compound	space group	functional	signed inversion gap at the r2SCAN level (positive if normal, negative if inverted) [eV]
chalcopyrite CuTlS2	-	r²SCAN with spin-orbit coupling	-0.66
SiAs4Te7	P-3m1, trigonal	r²SCAN with spin-orbit coupling	0.20
PtHfSi	Pnma, orthorhombic	r²SCAN with spin-orbit coupling	-2.21